Computed values

When the Co-substituted Σ5 (210)[001] STGB (Ru site) of CsCl-type RuAl (0.84 solute atoms per nm²) is calculated with DFT (r2SCAN), the shortest Co-Al distance is 2.38 Å, the shortest Co-Ru distance is 2.50 Å, the expansion normal to the boundary, relative to the clean one is -0.03 Å and the magnetic moment of the Co solute is 2.01 μB.